The etch step CF3I(g) → CF3 (on 1 O and 2 Sr) + I (on 2 Sr) (CF3I breaking its C-I bond) on tetragonal SrTiO3(001) (clean, SrO-terminated) (1.21 nm² surface cell) was studied in r2SCAN+rVV10, where its Bader charge of the reacting Sr atom at the transition state equals 1.61 e, its Bader charge of the reacting O atom at the transition state equals -1.20 e, its Bader charge of the reacting C atom at the transition state equals 1.82 e and its Bader charge of the reacting I atom at the transition state equals -0.25 e.